Computed values

HSE run on monoclinic Mg3SSe2 (Cc), substitutional Cl impurity at the S site, site fraction 1/6 (remark: doubtful: it includes the strain energy of another functional's geometry) finished: ΔE_sub = 2.05 eV
GGA-PBEsol run on monoclinic BiCuSe3Sn (P21/m) (remark: doubtful) finished: m_e* = 0.23 mₑ
PET-OMat-S (machine-learned potential) run on cubic Mo3V (Fm-3m) (remark: without LO-TO splitting) finished: top zone-centre optical mode = 260 cm^-1
GGA-PBEsol run on hexagonal Nb3Te4 (P63/m), substitutional Cl impurity at the Te site (6-fold site), site fraction 1/16 (remark: doubtful) finished: ΔE_sub = 0.02 eV
vdW-DF-cx run on orthorhombic RbSb (P212121) finished: calculated VBM–CBM gap = 0.59 eV; vs experimental value: band gap = 0.88 eV
r²SCAN run on monoclinic HgPb5Se6 (C2/m) finished: m_e* = 0.18 mₑ
r²SCAN+rVV10 run on orthorhombic Ag2Al8Cu3 (Cmmm), neutral Al monovacancy (10-fold site), 26-atom cell, chemical potentials of the pure elements finished: formation energy E_f = 1.41 eV
PET-OMat-S (machine-learned potential) run on ZrTa2Al4 (I4/mmm), (101) surface, 4.2 Å film finished: surface energy = 1.76 J m-2